Relaxed structures from a DFT study of Mo substituting for Cu at the Σ5 (210)[001] symmetric tilt grain boundary in fcc Cu; one Mo atom per 0.14 nm² of boundary, pulled along its normal at 0 K with the lateral lattice held, 30-site bicrystal 3.6 Å across at its narrowest with boundaries 12 Å apart

They can include metastable forms, forms that only their symmetry keeps from distorting, and reference structures, such as a clean host or a free molecule. Many lattices were held, and may come from another functional. Learned potentials proposed many of the starting structures, and made any amorphous part.

A periodic cell (28 Cu and 2 Mo atoms, net moment 0.1 μB), relaxed in RPBE with the lattice held, which leaves a compressive stress of 1.7 GPa along z:
30
Lattice="3.6801 0 0 -1.84 4.1144 0 0 0 25.4065" pbc="T T T"
Mo -0.926 4.109 0.003
Cu 0.916 2.475 1.18
Cu 2.755 0.857 1.814
Cu -0.924 3.359 2.678
Cu 0.916 1.672 3.537
Cu 2.756 0.02 4.32
Cu -0.923 2.484 5.134
Cu 0.917 0.822 5.946
Cu 0.917 3.287 6.763
Cu 2.757 1.625 7.575
Cu -0.923 4.089 8.39
Cu 0.917 2.436 9.172
Cu 2.757 0.748 10.031
Cu -0.922 3.249 10.894
Cu 0.918 1.631 11.529
Mo 0.92 4.11 12.706
Cu 0.918 1.629 13.884
Cu -0.922 3.247 14.518
Cu 2.758 0.745 15.382
Cu 0.918 2.433 16.241
Cu -0.922 4.086 17.023
Cu 2.757 1.622 17.838
Cu 0.917 3.284 18.65
Cu 0.917 0.82 19.466
Cu -0.923 2.483 20.278
Cu 2.757 0.019 21.093
Cu 0.916 1.672 21.875
Cu -0.924 3.359 22.734
Cu 2.756 0.857 23.598
Cu 0.916 2.475 24.232

A periodic cell (28 Cu and 2 Mo atoms, net moment 0.1 μB), relaxed in RPBE with the lattice held, which leaves a tensile stress of 3.4 GPa along z:
30
Lattice="3.6801 0 0 -1.84 4.1144 0 0 0 26.1687" pbc="T T T"
Mo -0.927 4.046 0.002
Cu 0.914 2.406 1.198
Cu 2.755 0.785 1.874
Cu -0.925 3.302 2.749
Cu 0.915 1.633 3.631
Cu 0.915 4.102 4.452
Cu -0.924 2.463 5.284
Cu 0.916 0.815 6.12
Cu 0.916 3.287 6.969
Cu 2.756 1.639 7.803
Cu 0.917 0 8.638
Cu 0.917 2.469 9.456
Cu 2.757 0.801 10.339
Cu -0.923 3.318 11.215
Cu 0.917 1.698 11.89
Mo 2.759 0.058 13.087
Cu 0.917 1.699 14.283
Cu -0.923 3.319 14.959
Cu 2.757 0.802 15.833
Cu 0.917 2.47 16.717
Cu 0.917 0.001 17.536
Cu 2.756 1.64 18.369
Cu 0.916 3.287 19.204
Cu 0.916 0.815 20.054
Cu -0.924 2.463 20.888
Cu 0.916 4.101 21.722
Cu 0.916 1.633 22.542
Cu -0.925 3.301 23.425
Cu 2.755 0.785 24.299
Cu 0.915 2.405 24.975

A periodic cell (28 Cu and 2 Mo atoms, net moment 0.2 μB), relaxed in RPBE with the lattice held, which leaves a tensile stress of 7.7 GPa along z:
30
Lattice="3.6801 0 0 -1.84 4.1144 0 0 0 26.9309" pbc="T T T"
Cu 0.918 2.351 1.212
Cu 2.758 0.728 1.922
Cu -0.922 3.255 2.815
Cu 0.919 1.601 3.721
Cu 0.918 4.075 4.576
Cu -0.921 2.446 5.431
Cu 0.918 0.81 6.291
Cu 0.918 3.289 7.169
Cu 2.758 1.653 8.03
Cu 0.918 0.022 8.884
Cu 0.918 2.496 9.739
Cu 2.758 0.841 10.646
Cu -0.922 3.367 11.537
Cu 0.918 1.743 12.249
Mo 2.76 0.093 13.463
Cu 0.919 1.741 14.677
Cu -0.922 3.364 15.388
Cu 2.758 0.837 16.28
Cu 0.918 2.491 17.187
Cu 0.919 0.016 18.042
Cu 2.758 1.646 18.896
Cu 0.919 3.283 19.757
Cu 0.919 0.804 20.635
Cu -0.921 2.44 21.495
Cu 0.919 4.07 22.349
Cu 0.918 1.596 23.204
Cu -0.922 3.251 24.111
Cu 2.758 0.726 25.003
Cu 0.918 2.349 25.714
Mo -0.924 3.999 26.928

A periodic cell (28 Cu and 2 Mo atoms, net moment 1 μB), relaxed in RPBE with the lattice held, which leaves a tensile stress of 11.0 GPa along z:
30
Lattice="3.6801 0 0 -1.84 4.1144 0 0 0 27.6931" pbc="T T T"
Mo -0.926 3.987 -0.002
Cu 0.914 2.333 1.231
Cu 2.755 0.704 1.971
Cu -0.924 3.234 2.887
Cu 0.915 1.587 3.817
Cu 0.916 4.064 4.706
Cu -0.924 2.436 5.581
Cu 0.916 0.805 6.47
Cu 0.916 3.288 7.373
Cu 2.756 1.658 8.262
Cu 0.916 0.029 9.138
Cu 0.917 2.506 10.026
Cu 2.757 0.859 10.956
Cu -0.923 3.389 11.872
Cu 0.918 1.76 12.613
Mo 2.758 0.106 13.845
Cu 0.917 1.76 15.077
Cu -0.923 3.389 15.818
Cu 2.756 0.859 16.734
Cu 0.916 2.505 17.664
Cu 0.916 0.029 18.552
Cu 2.756 1.657 19.428
Cu 0.916 3.287 20.317
Cu 0.916 0.805 21.22
Cu -0.924 2.435 22.109
Cu 0.916 4.063 22.985
Cu 0.915 1.587 23.873
Cu -0.925 3.233 24.803
Cu 2.755 0.703 25.719
Cu 0.914 2.333 26.459

A periodic cell (28 Cu and 2 Mo atoms, net moment 1.7 μB), relaxed in RPBE with the lattice held, which leaves a tensile stress of 13.5 GPa along z:
30
Lattice="3.6801 0 0 -1.84 4.1144 0 0 0 28.4553" pbc="T T T"
Cu 0.912 2.351 1.244
Cu 2.753 0.714 2.013
Cu -0.926 3.241 2.955
Cu 0.914 1.597 3.908
Cu 0.914 4.072 4.83
Cu -0.926 2.441 5.728
Cu 0.914 0.812 6.647
Cu 0.913 3.293 7.571
Cu 2.753 1.663 8.49
Cu 0.913 0.033 9.387
Cu 0.913 2.508 10.309
Cu 2.753 0.863 11.262
Cu -0.926 3.389 12.205
Cu 0.914 1.754 12.973
Mo 2.753 0.097 14.221
Cu 0.914 1.753 15.47
Cu -0.926 3.389 16.239
Cu 2.753 0.862 17.181
Cu 0.913 2.507 18.134
Cu 0.913 0.032 19.056
Cu 2.752 1.662 19.954
Cu 0.913 3.292 20.872
Cu 0.913 0.811 21.797
Cu -0.927 2.44 22.716
Cu 0.913 4.07 23.614
Cu 0.913 1.596 24.536
Cu -0.927 3.241 25.489
Cu 2.752 0.714 26.431
Cu 0.912 2.351 27.2
Mo -0.926 4.007 28.449

A periodic cell (28 Cu and 2 Mo atoms, net moment 3.1 μB), relaxed in RPBE with the lattice held, which leaves a tensile stress of 15.1 GPa along z:
30
Lattice="3.6801 0 0 -1.84 4.1144 0 0 0 29.2175" pbc="T T T"
Cu 0.909 2.379 1.264
Cu 2.75 0.732 2.071
Cu -0.93 3.248 3.034
Cu 0.909 1.603 4.011
Cu 0.91 4.075 4.961
Cu -0.93 2.44 5.88
Cu 0.91 0.809 6.825
Cu 0.909 3.287 7.771
Cu 2.749 1.655 8.718
Cu 0.909 0.021 9.637
Cu 0.909 2.494 10.586
Cu 2.749 0.849 11.56
Cu -0.931 3.367 12.523
Cu 0.909 1.719 13.331
Mo 2.748 0.063 14.602
Cu 0.909 1.72 15.874
Cu -0.931 3.368 16.682
Cu 2.749 0.852 17.644
Cu 0.909 2.496 18.618
Cu 0.909 0.024 19.568
Cu 2.749 1.658 20.488
Cu 0.909 3.29 21.433
Cu 0.909 0.811 22.378
Cu -0.93 2.443 23.324
Cu 0.91 4.078 24.244
Cu 0.909 1.604 25.194
Cu -0.93 3.249 26.168
Cu 2.749 0.732 27.131
Cu 0.909 2.379 27.939
Mo -0.929 4.035 29.21

A periodic cell (28 Cu and 2 Mo atoms, net moment 4.4 μB), relaxed in RPBE with the lattice held, which leaves a tensile stress of 16.0 GPa along z:
30
Lattice="3.6801 0 0 -1.84 4.1144 0 0 0 29.9797" pbc="T T T"
Cu 0.917 2.439 1.288
Cu 2.758 0.779 2.142
Cu -0.922 3.28 3.123
Cu 0.919 1.632 4.118
Cu 0.917 4.099 5.092
Cu -0.923 2.458 6.033
Cu 0.917 0.821 7.005
Cu 0.916 3.294 7.968
Cu 2.757 1.655 8.94
Cu 0.916 0.013 9.884
Cu 0.915 2.481 10.857
Cu 2.756 0.834 11.846
Cu -0.924 3.333 12.825
Cu 0.916 1.672 13.686
Mo 2.756 0.013 14.983
Cu 0.917 1.671 16.28
Cu -0.925 3.333 17.138
Cu 2.755 0.832 18.118
Cu 0.915 2.479 19.108
Cu 0.916 0.011 20.081
Cu 2.757 1.651 21.021
Cu 0.918 3.289 21.992
Cu 0.917 0.817 22.956
Cu -0.923 2.455 23.928
Cu 0.919 4.096 24.872
Cu 0.918 1.631 25.848
Cu -0.922 3.279 26.846
Cu 2.758 0.779 27.824
Cu 0.917 2.44 28.677
Mo -0.924 4.099 29.973

A periodic cell (28 Cu and 2 Mo atoms, net moment 5.1 μB), relaxed in RPBE with the lattice held, which leaves a tensile stress of 16.7 GPa along z:
30
Lattice="3.6801 0 0 -1.84 4.1144 0 0 0 30.7419" pbc="T T T"
Cu 0.911 2.495 1.306
Cu 2.752 0.821 2.2
Cu -0.927 3.307 3.207
Cu 0.913 1.653 4.226
Cu 2.753 0 5.222
Cu -0.929 2.467 6.186
Cu 0.91 0.823 7.183
Cu 0.911 3.289 8.166
Cu 2.75 1.645 9.162
Cu -0.931 4.112 10.126
Cu 0.909 2.457 11.121
Cu 2.749 0.804 12.141
Cu -0.931 3.291 13.147
Cu 0.91 1.618 14.042
Mo 0.911 4.07 15.358
Cu 0.912 1.619 16.675
Cu -0.929 3.292 17.569
Cu 2.751 0.805 18.576
Cu 0.91 2.459 19.595
Cu -0.929 4.113 20.592
Cu 2.752 1.645 21.554
Cu 0.913 3.29 22.55
Cu 0.912 0.824 23.535
Cu -0.927 2.468 24.529
Cu 2.753 0.002 25.494
Cu 0.914 1.655 26.492
Cu -0.926 3.31 27.513
Cu 2.754 0.823 28.518
Cu 0.913 2.496 29.415
Mo 0.912 0.045 30.732

A periodic cell (28 Cu and 2 Mo atoms, net moment 5.4 μB), relaxed in RPBE with the lattice held, which leaves a tensile stress of 17.1 GPa along z:
30
Lattice="3.6801 0 0 -1.84 4.1144 0 0 0 31.5041" pbc="T T T"
Cu 0.91 2.564 1.319
Cu 2.752 0.88 2.245
Cu -0.929 3.354 3.28
Cu 0.912 1.691 4.332
Cu 2.753 0.027 5.352
Cu -0.929 2.485 6.338
Cu 0.909 0.829 7.363
Cu 0.911 3.29 8.365
Cu 2.751 1.636 9.387
Cu -0.931 4.095 10.371
Cu 0.907 2.433 11.385
Cu 2.748 0.77 12.441
Cu -0.931 3.241 13.477
Cu 0.91 1.557 14.406
Mo 0.911 4.006 15.737
Cu 0.91 1.556 17.071
Cu -0.93 3.241 18.001
Cu 2.749 0.769 19.033
Cu 0.91 2.432 20.088
Cu -0.93 4.094 21.101
Cu 2.751 1.636 22.086
Cu 0.911 3.291 23.114
Cu 0.912 0.832 24.118
Cu -0.928 2.487 25.144
Cu 2.754 0.029 26.128
Cu 0.913 1.69 27.145
Cu -0.928 3.354 28.2
Cu 2.752 0.88 29.233
Cu 0.911 2.565 30.159
Mo 0.91 0.115 31.491

A periodic cell (28 Cu and 2 Mo atoms, net moment 5.4 μB), relaxed in RPBE with the lattice held, which leaves a tensile stress of 17.3 GPa along z:
30
Lattice="3.6801 0 0 -1.84 4.1144 0 0 0 32.2663" pbc="T T T"
Cu 0.915 2.629 1.316
Cu 2.756 0.935 2.251
Cu -0.925 3.395 3.33
Cu 0.917 1.718 4.448
Cu 2.753 0.043 5.496
Cu -0.926 2.492 6.497
Cu 0.913 0.829 7.543
Cu 0.915 3.285 8.567
Cu 2.754 1.622 9.609
Cu -0.928 4.07 10.607
Cu 0.912 2.395 11.656
Cu 2.755 0.719 12.777
Cu -0.924 3.182 13.852
Cu 0.916 1.489 14.782
Mo 0.915 3.94 16.122
Cu 0.914 1.492 17.461
Cu -0.926 3.185 18.394
Cu 2.755 0.723 19.467
Cu 0.913 2.4 20.582
Cu -0.925 4.074 21.63
Cu 2.757 1.627 22.628
Cu 0.917 3.29 23.673
Cu 0.918 0.837 24.701
Cu -0.921 2.498 25.744
Cu 2.76 0.051 26.739
Cu 0.921 1.723 27.786
Cu -0.921 3.4 28.902
Cu 2.757 0.937 29.975
Cu 0.916 2.629 30.903
Mo 0.916 0.18 32.244

A periodic cell (28 Cu and 2 Mo atoms, net moment 5.4 μB), relaxed in RPBE with the lattice held, which leaves a tensile stress of 17.3 GPa along z:
30
Lattice="3.6801 0 0 -1.84 4.1144 0 0 0 32.6474" pbc="T T T"
Cu 0.915 2.658 1.336
Cu 2.754 0.961 2.261
Cu -0.924 3.417 3.359
Cu 0.918 1.733 4.514
Cu 2.757 0.051 5.58
Cu -0.926 2.494 6.583
Cu 0.913 0.828 7.627
Cu 0.913 3.282 8.655
Cu 2.755 1.617 9.703
Cu -0.926 4.059 10.707
Cu 0.911 2.378 11.77
Cu 2.748 0.694 12.935
Cu -0.931 3.151 14.033
Cu 0.91 1.455 14.958
Mo 0.909 3.904 16.296
Cu 0.908 1.457 17.637
Cu -0.932 3.155 18.564
Cu 2.749 0.7 19.667
Cu 0.908 2.387 20.846
Cu -0.935 4.07 21.917
Cu 2.747 1.628 22.922
Cu 0.911 3.293 23.967
Cu 0.913 0.839 24.995
Cu -0.927 2.504 26.045
Cu 2.753 0.06 27.05
Cu 0.915 1.742 28.116
Cu -0.924 3.424 29.276
Cu 2.756 0.967 30.384
Cu 0.915 2.662 31.306
Mo 0.914 0.212 32.643

A periodic cell (28 Cu and 2 Mo atoms, net moment 5.5 μB), relaxed in RPBE with the lattice held, which leaves a tensile stress of 17.3 GPa along z:
30
Lattice="3.6801 0 0 -1.84 4.1144 0 0 0 32.4568" pbc="T T T"
Cu 0.916 2.647 1.324
Cu 2.755 0.951 2.261
Cu -0.925 3.411 3.344
Cu 0.917 1.734 4.467
Cu 2.754 0.058 5.521
Cu -0.928 2.503 6.53
Cu 0.913 0.838 7.584
Cu 0.912 3.292 8.608
Cu 2.75 1.629 9.652
Cu -0.932 4.075 10.654
Cu 0.906 2.396 11.718
Cu 2.748 0.714 12.865
Cu -0.93 3.172 13.949
Cu 0.909 1.478 14.883
Mo 0.911 3.925 16.22
Cu 0.909 1.477 17.564
Cu -0.931 3.174 18.5
Cu 2.748 0.717 19.596
Cu 0.907 2.394 20.72
Cu -0.932 4.07 21.767
Cu 2.751 1.624 22.769
Cu 0.91 3.289 23.823
Cu 0.91 0.837 24.858
Cu -0.929 2.502 25.908
Cu 2.752 0.057 26.912
Cu 0.915 1.732 27.964
Cu -0.927 3.409 29.086
Cu 2.753 0.95 30.163
Cu 0.914 2.644 31.098
Mo 0.914 0.197 32.439
